Simulation summary

r²SCAN+rVV10//rev-vdW-DF2 run on MeCp-precovered Ru(0001) (1.9 ligands/nm²) with adsorbed CH3CHI, 1.59 nm² cell (remark: the same calculation in rev-vdW-DF2 missed its lab check on clean surfaces; an adsorbed state may be short-lived) finished: ΔE_form with CH4, HI and H2 gases as the energy reference = 2.14 eV
ωB97M-V/SMD//B3LYP-D4 run on transition state in the aqueous oxidation of the Ge-Ge bond of GeH3-GeH3 (a cluster model of germanium) by H2SO5, 3 further explicit waters, etchant at 1 mol/L, its parts already together, one-step oxidation; at this point: 2 Ge-O bonds form, Ge-Ge breaks, O-O breaks and 2 H transfers (remark: probably too high, as this functional overestimates saddles with a long O-O bond) finished: Ge–Ge(leaving group) Wiberg bond index = 0.71, intrinsic atomic orbital partial charge on the central germanium atom = 0.38 e, leaving Ge atom charge (IAO) = 0.36 e, Wiberg bond index (WBI) for the incipient Ge–O bond = 0.22
rev-vdW-DF2 run on (101) surface of α-cristobalite SiO2 with 4.9 Q³ silanols/nm², band of the O-H stretch of OH bonded to Si (one mode per cell) at the reacting site before the step O-SiMe3* + MgCp2 → O-Mg(C5H5)* + Si(C5H5)Me3 (earlier: SiMe3(NMe2) binds at O-H and loses NMe2 as HNMe2), 1.6 nm² cell (remark: such values missed their lab check in r2SCAN+rVV10) finished: harm. freq. = 3653 cm^-1
transition-state theory on PBEsol with r²SCAN+rVV10's prefactor run on single W adatom on the Cu_0.75Ni_0.25 top layer of Cu(111) (remark: not checked against measurements; the added element's arrangement is assumed; the prefactor is assumed, and may be tenfold off) finished: single-path rate of place exchange between adatom and surface atom at 25 °C = 4.3e-05 s⁻¹, single-path rate of place exchange between adatom and surface atom at 100 °C = 0.093 s⁻¹, single-path rate of place exchange between adatom and surface atom at 250 °C = 590 s⁻¹, single-path rate of place exchange between adatom and surface atom at 400 °C = 76000 s⁻¹
HSE06 ΔSCF on r²SCAN+rVV10 geometries run on bare β-Si3N4(10-10), Cl atom (bonded to Si, and to Si of the surface) of intact adsorbed SiCl4, coverage 0.76 per nm² (remark: its lab check passed, but had no case like this; at best metastable, as a reacted form is lower) finished: BE(Cl 2p3/2) relative to E_vac of the surface prior to adsorption (single-line experimental calibration) = 207.34 eV
PBEsol on HSE06 geometries run on m-zirconium oxide, Al_Zr–H_i center, charge +1, spin 1/2, about C1 symmetry, nucleus: O with 4 Zr at 2.15 to 2.33 Å, 2.54 Å from the atom with the most spin (remark: a lower, rearranged state exists) finished: isotropic hyperfine interaction with the oxygen-17 nucleus = -4.72 MHz, A_dip(¹⁷O) (A∥ = A_iso + 2A_dip) = -5.09 MHz, nuclear quadrupole coupling constant of ¹⁷O = -0.83 MHz, local spin population from Voronoi analysis = 0.030 electrons
ωB97M-V/SMD//B3LYP-D4 with no outer waters and a literature proton hydration energy run on the aqueous half-reaction [TiOCl2(OH)(H2O)2]⁻ + e⁻ ⇌ [TiCl2(OH)3(H2O)]²⁻ (remark: this method missed its lab check; the method's mean absolute error on like measurements is 0.49 V) finished: E° vs SHE = -0.80 V
r²SCAN-D4//ωB97X-D3(BJ) run on the gas-phase dissociative ionization e⁻ + Si(NMe2)2 → Si(NMe2) + NMe2⁺ (rearranged) + 2 e⁻ (remark: not checked against measurements) finished: reaction threshold energy from thermochemistry at 0 K = 9.25 eV